First-principles data

Formula; System; Functional; Remark; Result
oxygen-vacancy–nitrogen complex near the interface of an amorphous HfO2 film on amorphous InGa3Zn2O8; at a depth of 1.4 Å in amorphous InGa3Zn2O8 from interface 1; HISS; "one site in one model; a metastable level in HSE06; the glass itself may hold the carrier; the defect moves or rebonds away from this site; a nearby site is lower; a lower state of another sort isn't counted; includes a wider rearrangement of the stack; an unsure charge correction; the same calculation in HSE06 missed its lab check"; (+3/+2) charge transition level above the a-InGa3Zn2O8 VBM 3.12 eV
interstitial O near the interface of amorphous Al2O3 on amorphous InGa3Zn2O8; 0.2 Å into the amorphous InGa3Zn2O8 from interface 1, bonded to 1 O at charge +2, bonded to 2 Ga + 2 Zn at charge -2; HSE06 hybrid DFT; "one site in one model; a metastable level; its depth differs with its charge; this method missed its lab check"; "(-1/-2) charge transition level above the a-InGa3Zn2O8 VBM 1.72 eV; EC − Et (-1/-2, a-InGa3Zn2O8) 1.15 eV; (-1/-2) charge transition level above the a-Al2O3 VBM 1.46 eV; EC − Et (-1/-2, a-Al2O3) 3.98 eV"